Computed values

With DD-PBE0 on r2SCAN geometries, we obtain for Ru interstitial in a-HfO₂ (defect charge +2, EF at mid-gap, mean over cells (lowest-energy site in each)) (remark: not checked against measurements; a learned potential made the glass) a formation energy with μ_Ru set to the energy of an isolated Ru atom of -3.40 eV.
With r2SCAN-D4//ωB97X-D3(BJ), we obtain for gaseous TiCl4 (name: titanium tetrachloride) a first vertical ionization energy of 11.17 eV.
With r2SCAN on r2SCAN+rVV10 geometries, we obtain for a C atom (in C2H4; bonded to 2 H and C, and to Si of the surface) of reacted C2H4 (inserted into a surface Si-N bond) on amorphous Si₃N₄ surface with 4.3 NH₂ and 4.3 NH groups per nm² (surface coverage 0.86 nm⁻²) (remark: one small patch, and a learned potential made the glass; the surface is metastable, as it has a lower form; other products may be lower) a Q_Bader of C (ground state) of -0.70 e, a Q_Bader of C (final state, incl. core-hole charge) of -1.40 e and a number of electrons gained by the adsorbate on core-hole formation from Bader analysis, which overestimates the charge transfer of 0.38.
With r2SCAN ΔSCF on r2SCAN+rVV10 geometries, we obtain for a surface Ge atom (bonded to 3 Ge, and to F of the adsorbate; 0.4 Å below the adsorbate-free surface's top heavy atom) beside reacted XeF2 (split into Xe (with no bond to the surface) and 2 × F (on Ge)) on p(2×2) asymmetric-dimer reconstruction of clean Ge(100) (surface coverage 0.78 nm⁻²) (remark: its lab check passed, but had no case like this; a 3p hole stands in for the 3d one; other products may be lower) a Ge 3d5/2 binding energy (referenced to the vacuum level of the adsorbate-free surface, calibrated to one measured line) of 34.08 eV, a Ge 3d5/2 binding energy shift relative to the substrate peak of 0.28 eV, a ΔBE_initial(Ge 3d5/2) vs. substrate peak of 0.00 eV and a final-state (screening) contribution to the Ge 3d5/2 binding energy shift from the substrate line of 0.28 eV.
Calculations on the gas-phase dissociative ionization e⁻ + SiH2(OEt)2 → SiH2(OEt) + OEt⁺ (rearranged) + 2 e⁻ with B2GP-PLYP-D3(BJ)//ωB97X-D3(BJ) (remark: not checked against measurements) yield a thermochemical threshold Eth(0 K) of 11.29 eV.
With optB88-vdW//rev-vdW-DF2, we obtain for scandium trialuminide(1 1 1) surface (space group Pm3̄m, cubic) (remark: not checked against measurements) a specific surface energy of 1.27 J/m2.
Calculations on the C–Cr pair (neutral atoms, isolated) (lowest-lying state found, measured from the free-atom dissociation limit) with scalar-relativistic LDA (remark: not checked against measurements) yield a pair interaction energy at an interatomic distance of 0.8 Å of 51.98 eV, a pair interaction energy at an interatomic distance of 0.9 Å of 26.49 eV, a pair interaction energy at an interatomic distance of 1 Å of 12.41 eV, a pair interaction energy at an interatomic distance of 1.1 Å of 4.404 eV, a pair interaction energy at an interatomic distance of 1.2 Å of -0.246 eV and a pair interaction energy at an interatomic distance of 1.3 Å of -2.888 eV.
Calculations on an O atom (bonded to 2 Al at 1.70 to 1.73 Å with an angle of 133°; 1.5 Å from the defect's centre; 4.9 Å into the amorphous Al2O3 from the interface at the Ga face (0001) of Al0.25Ga0.75N) at an O vacancy (charge +1; spin moment 1 μB; 4.8 Å into the amorphous Al2O3 from the interface at the Ga face (0001) of Al0.25Ga0.75N) in a stack of Al2O3 on Al0.25Ga0.75N(0001) with r2SCAN ΔSCF on HSE06 geometries (remark: atoms' shifts narrowly missed their lab check; one small model of the interface; the glass has partly ordered; the mean of any spin-split line; atoms move off their sites) yield an O 1s core-level shift (CLS) referenced to the same atom in the defect-free cell of 0.70 eV.
With r²SCAN, we obtain for an O atom (bonded to 3 Ga; 3.38 Å from the defect) at an O vacancy (charge +2; the missing O was bonded to 1 In and 2 Ga; nearest metals Ga at 2.0 Å, In at 2.4 Å, Ga at 2.5 Å, Ga at 3.4 Å and Ga at 3.7 Å) in a-InGaO (In:Ga = 1:5) (remark: not checked against measurements; a learned potential made the glass; the structure isn't a minimum in HSE06; includes a lasting rearrangement of the glass; without the cell's charged background, about 0.2 eV higher per unit of positive charge; with the core hole its sign may differ) an initial-state oxygen 1s core-electron binding energy minus its mean value in the film without defects of 0.21 eV and an O 1s binding energy shift in the initial-state approximation, relative to the same atom without the defect of 0.47 eV.
With a collision-limit estimate on CCSD(T)//PBE0-D3(BJ), we obtain for the gas-phase reaction AlMe2Ph → AlMe2 + Ph (remark: not checked against measurements) an upper limit of log10 k∞ (k∞ in s⁻¹) at 200 °C of -24.5, an upper limit of log10 k∞ (k∞ in s⁻¹) at 300 °C of -16.9 and an upper limit of log10 k∞ (k∞ in s⁻¹) at 400 °C of -11.6.
Calculations on BaAu5 (space group P6/mmm) (r2SCAN structure) with PBEsol + Boltzmann transport with a constant relaxation time (remark: the same calculation in r2SCAN missed its lab check on Hall coefficients for a constant mean free path; a component's sign depends on the scattering that is assumed; so anisotropic that a polycrystal's value can lie far from the mean) yield a 295 K ordinary Hall coeff. (low field, B along a, − for electrons, + for holes) of 1.03 ×10⁻¹⁰ m³/C, an ordinary weak-field Hall coefficient at 295 K with the field along the c axis (negative for electron-like carriers) of -2.72 ×10⁻¹⁰ m³/C and an ordinary Hall coefficient R0 in the weak-field limit at 295 K, averaged over directions (negative for electron-like carriers) of -0.218 ×10⁻¹⁰ m³/C.
With r2SCAN+rVV10, we obtain for the reaction [C4H10O3P]* + Ru(dmbd)(CO)3 → [C4H10O3P]Ru(dmbd)(CO)2* + CO (Ru(dmbd)(CO)3 = tricarbonyl(2,3-dimethylbutadiene)ruthenium) at a full inhibitor layer of butylphosphonic acid (bound by BuPO3H2 → PC4H10O3* + ½ H2; 5.4 per nm²) on bare Cu(111) (1.48 nm² cell) (remark: not checked against measurements; from a constrained structure, not a true saddle) a transition-state energy relative to the separated reactants of 5.41 eV and an ETS − EIS, with the adsorbed state as initial state (IS) of 5.84 eV.
With rev-vdW-DF2, we obtain for the fragmentation of surface-bound Rh(cyclo[CCHCHCHCH])(cod) into Rh(cod) and cyclo[CCHCHCHCH] adsorbates on rhodium (111) (cod: 1,5-cyclooctadiene) a stretched Rh-C bond length in the TS geometry (bond breaking) of 3.29 angstrom, a magnitude of the imaginary frequency at the transition state in the rigid-slab approximation of 41 cm⁻¹, a q_Bader(ads) at the TS of -0.06 e and a ΔE_ZPE‡ for the forward reaction of -0.04 eV.
Calculations on gaseous WBr5 (name: tungsten pentabromide) with ωB97M-V//ωB97X-D3(BJ) yield a W 5d component of the MO emptied upon vertical ionization of 62 %, a Br 4p component of the MO emptied upon vertical ionization of 36 % and a root-mean-square orbital radius r_rms of the electron removed by vertical ionization of 1.9 angstrom.
Calculations on the CH₂C(C)CCHCHC adsorbate on Ru(0001) with rev-vdW-DF2 (remark: this method missed its lab check) yield a formation energy w.r.t. CH₄(g) + H₂(g) of 6.70 eV.
With r2SCAN+rVV10, we obtain for an isolated slab with 8 metal-atom layers built from bulk ferroelectric Pca21 HfO₂ in the (011) orientation (polar direction c, strained -3% along both in-plane directions, compensating ions added per 35 Å² cell: 1 OH⁻ on the positive side, 1 H⁺ on the negative side) (remark: not checked against measurements; it may have no barrier to the lower form; only metastable) a cation interlayer distance d_1,2, counted from the positive polar face of 1.451 angstrom, a cation interlayer distance d_2,3, counted from the positive polar face of 2.001 angstrom, a cation interlayer distance d_3,4, counted from the positive polar face of 1.785 angstrom, a cation interlayer distance d_4,5, counted from the positive polar face of 1.857 angstrom, a cation interlayer distance d_5,6, counted from the positive polar face of 1.803 angstrom and a cation interlayer distance d_6,7, counted from the positive polar face of 1.891 angstrom.
With PBEsol (partly with r2SCAN force constants) + T-matrix and Boltzmann transport, we obtain for substitutional F on the As site in zinc-blende indium(III) arsenide (off-centre F configuration, q = +2, n_def = 1 × 10^20 cm^-3, phonon–electron scattering omitted) (remark: the same calculation in r2SCAN missed its lab check on dopants that give free carriers; the defect's scattering is probably a little low; the host's gap nearly or wholly closes in this functional; rough, as a distortion around the defect is nearly unstable) a κph at T = 200 K of 9.52 W m-1 K-1, a κph at T = 400 K of 5.75 W m-1 K-1 and a κph at T = 600 K of 4.15 W m-1 K-1.
With B3LYP-D4/C-PCM, we obtain for the fourth intermediate in the aqueous cleavage of the Si-N bond of Si(NHSiH3)2F-NHSiH3 (a cluster model of silicon nitride) by HF with H3O⁺ (3 further explicit waters, etchant at 1 mol/L, its parts already together, associative path; at this point: adduct) a distance between the central Si and the leaving N of 1.771 angstrom, an interatomic distance between Si and O in the new bond of 1.870 angstrom and an angle between the newly bound group and the leaving group at the reaction center of 178 degrees.
With r²SCAN, we obtain for an O atom (bonded to 4 Zn; 3.81 Å from the defect) at an O vacancy (charge +2; the missing O was bonded to 1 In, 1 Ga and 2 Zn; nearest metals Zn at 2.3 Å, Zn at 2.3 Å, Ga at 2.9 Å, Ga at 3.2 Å and In at 3.7 Å) in non-crystalline In–Ga–Zn oxide with [In]:[Ga]:[Zn] = 4:2:3 (remark: such values missed their lab check; a learned potential made the glass; includes a lasting rearrangement of the glass) a C_Q(¹⁷O) of 1.39 MHz and an asymmetry ηQ of the quadrupole coupling tensor of 0.34.
With HSE06 ΔSCF on r2SCAN+rVV10 geometries, we obtain for a C atom (in C2H5S; bonded to 2 H, C and S) of reacted EtSH (split into C2H5S (on Ga) and H (on N)) on clean GaN(101̄0) slab (surface coverage 1.01 nm⁻²) (remark: not checked against measurements; other products may be lower) a core-level C 1s binding-energy shift (relative to C bonded to 2 H, C and S in gaseous EtSH) of -1.79 eV.
With GGA-PBEsol, we obtain for Mg2Ni3Si (space group R-3m) (r2SCAN structure) a Fermi velocity averaged over the Fermi surface of 4.30 ×10⁵ m/s.
With RPA@PBEsol//r2SCAN+rVV10, we obtain for SiH₄ on the 2×1 reconstructed Si(100) surface terminated by one Br per dimer atom (adsorbed as the whole molecule, 0.85 per square nanometre) (remark: not checked against measurements) an E_ads (negative for stable adsorption) of -0.12 eV.
Calculations on an O atom (neighbours Ga at 1.87 Å (which has 4 O), In at 2.15 Å (5 O), In at 2.19 Å (5 O); 2.86 Å from the defect) at an O vacancy (charge 0; the missing O was bonded to 3 In; nearest metals In at 1.8 Å, In at 2.3 Å, In at 2.3 Å, Ga at 3.6 Å and Zn at 3.6 Å) in amorphous InGaZnO₄ with a low mass density of 5.53 g cm⁻³ (spectrum broadened by 1 eV, photon energies calibrated using the experimental ZnO peak) with LAK with a full core hole on r2SCAN geometries (remark: such values missed their lab check; a learned potential made the glass) yield an E_onset (O K-edge, σ = 0.25 Mb) of 531.03 eV, a center of gravity of the O K-edge absorption from 528 to 548 eV of 538.22 eV, an oxygen K-edge absorption peak energy (1st of 3 peaks) of 532.5 eV, an O K-edge photoabsorption peak location (no. 2 of 3) of 535.0 eV and an O K-edge XANES peak position (peak 3 of 3) of 538.8 eV.
Calculations on IrCl(CO)₂/IrAl(110) with mixed Al/Ir termination with RPBE//rev-vdW-DF2 (remark: the same calculation in rev-vdW-DF2 missed its lab check) yield an energy of formation from Ir(s), CH₄(g), H₂O(g), HCl(g) and H₂(g) of 2.87 eV.
Calculations on gaseous ZnCl(NH2) with PBE0-D3(BJ) yield a magnitude of the dipole moment of 2.26 D, an ε_HOMO of -7.48 eV, a computed HOMO-LUMO separation of 6.38 eV, a zero-point vibrational correction of 68.4 kJ/mol, a molar entropy under standard conditions of pressure, 298 K of 295 J/(mol K) and an ω of the strongest IR band (harmonic) of 476 cm⁻¹.
With PBEsol ΔSCF on r2SCAN geometries, we obtain for a pair made of substitutional P on the Si site and a F interstitial defect in 4H-carborundum (4H polytype, charge 0, on the Si site with 4 C at 1.88 to 1.89 Å, atom: F with 3 Si at 1.86 to 1.88 Å and 6 C at 2.24 to 2.29 Å, part of the defect) (remark: such values missed their lab check, which had only other elements) a F 1s core-level binding energy shift relative to substitutional F on the C site in charge state +1 of -2.15 eV.
With r2SCAN-D4//PBE0-D3(BJ), we obtain for the gas-phase reaction InH2(OMe) → InH + MeOH (remark: not checked against measurements) a molar enthalpy of reaction, Δ_rH_m, at 298 K of 54.1 kJ/mol.
With rev-vdW-DF2, we obtain for gaseous Al2Br6 in the saturated vapor over solid Al2Br6 (molecular solid, space group: P21/c, formula units per primitive cell: 2) (remark: this method missed its lab check on differences between like compounds; melting and decomposition are ignored; a very soft mode may overstate the entropy and pressure; this functional's sublimation energies depend on the pseudopotentials) a mol. frac. at temp. where VP is 1 Torr of 1.
Calculations on MoCl₅/Mo₅Si₃(110) (Si-terminated) with rev-vdW-DF2 yield a nearest-neighbour Mo_ads–Si_surf distance of 2.65 angstrom, a shortest adsorbate-surface Mo-Mo bond length of 3.25 angstrom, a nearest-neighbour Cl_ads–Si_surf distance of 2.26 angstrom, a nearest-neighbour Cl_ads–Mo_surf distance of 2.46 angstrom and a longest intra-adsorbate Mo-Cl bond length of 2.57 angstrom.
With r2SCAN+rVV10, we obtain for the reaction Mo(NtBu)2(NMe2)2 → Mo(NtBu)2(NMe2)* + NMe2* (Mo(NtBu)2(NMe2)2 = bis(tert-butylimido)bis(dimethylamido)molybdenum) at a full inhibitor layer of butanal (bound by butanal → C4H7O* + ½ H2; 5.9 per nm²), less one molecule per cell, on clean (110) facet of Mo (surface cell area 1.54 nm²) (remark: not checked against measurements; a structure isn't fully relaxed; from a constrained structure, not a true saddle) a transition-state energy relative to the separated reactants of 4.65 eV, an ETS − EIS, with the adsorbed state as initial state (IS) of 5.38 eV and a change in transition-state energy on inhibition, inhibited minus uninhibited, most favourable site on each surface of 9.30 eV.
With LDA, we obtain for Ce-alloyed polar Pca2₁ Hf₀.₅Zr₀.₅O₂ with Ce on 12.5% of cation sites ((001) growth plane, 0% biaxial strain, disorder represented by a single quasi-random Hf₁₄Zr₁₄Ce₄O₆₄ supercell) (remark: not checked against measurements) a direction-averaged clamped-strain static permittivity of 25.6, a static relative permittivity εr along the film normal at constant strain of 27.5, an average high-frequency dielectric constant ε∞ of 5.66, a κ along the long axis a (static, fixed strain) of 22.2, a static dielectric tensor component ε22 at constant strain of 27.1 and an εc at fixed strain (static, polar axis) of 27.5.
Calculations on the NH₃/TiSi(210) adsorption system (Si-terminated surface, crystal axes chosen so that b < c < a) with rev-vdW-DF2 yield a change in zero-point vibrational energy (ZPVE) upon adsorption of 0.1 eV, a q_ads (Bader) of 0.05 e, a change in work function due to adsorption of one adsorbate per 0.97 nm² of -0.86 eV and a highest harmonic wavenumber of the adsorbate of 3459 cm⁻¹.